Computed values

We ran DFT-PBEsol on orthorhombic Rb2VCl3F (space group Immm) (uniaxially strained by +2.4% along [001], zero transverse strain) (remark: not the ground state) and found that its wavenumber of the lowest-lying optical phonon at the Brillouin zone centre (negative if imaginary) is 46.01 cm^-1.
We ran DFT-PBEsol on hexagonal YNiGa (space group P-6m2) and found that its θ_D from elastic constants is 274.8 K.
We ran MN15-L on monoclinic KLiSnS2 (space group C2/m) (pressure: 1 GPa) and found that its computed minimum direct band gap is 2.058 eV.
When monoclinic MgZnSe2 (space group Cm) is calculated with HISS, the volume per atom is 24.4 Å^3/atom.
We ran DFT (r2SCAN) on orthorhombic Si2CN4 (space group Aea2) (biaxially strained by +1% in the (001) plane, cell otherwise fixed) and found that its elastic strain energy is 3.734 meV per atom and its direction-averaged in-plane stress σ_ip (positive for tension) is 4.530 GPa.
When alpha-V2O5 (space group Pmmn) (under +2.25% shear between [010] and [100]) is calculated with DFT (r2SCAN), the average nearest-neighbor distance ⟨d_NN⟩ is 1.685 Å and the first-shell V bond distance (max.) is 2.028 Å.
We ran DFT (r2SCAN) on tetragonal ZrInAl2 (space group P4/mmm) and found that its density of states within about 0.2 eV of the Fermi energy is 0.486 states/eV per atom, its Drude plasma energy ħω_p averaged over directions is 6.492 eV, its Drude ħω_p (ab-plane component) is 6.404 eV, its ħω_p,c is 6.666 eV, its orientationally averaged ρλ figure of merit is 9.981 10⁻¹⁶ Ω m² and its basal-plane resistivity scaling figure of merit (ρ_0λ) is 9.993 10⁻¹⁶ Ω m².
We ran DFT-PBEsol on monoclinic AgPbInS3 (space group Cm) (remark: doubtful) and found that its hole effective mass m_h* harmonically averaged over directions is 1.225 m_e.
When YVN2 (space group R-3m) is calculated with DFT (r2SCAN), the volume per atom is 11.1 Å^3/atom.
When monoclinic Cd3ZnSe3Te (space group Cm) (+0.75% [100] uniaxial strain) is calculated with hybrid DFT (HSE06), the volume per atom is 29.0 Å^3/atom.
When monoclinic BaCaAu2P2 (space group C2/m) is calculated with vdW-DF-C09, the density of states within about 0.4 eV of the Fermi energy is 0.162 states/eV per atom.
We ran DFT-PBEsol on monoclinic PbN3Cl (space group P2_1/m) (+1.6% [001] uniaxial strain) (remark: without LO-TO splitting) and found that its top zone-centre optical mode is 2084 cm^-1.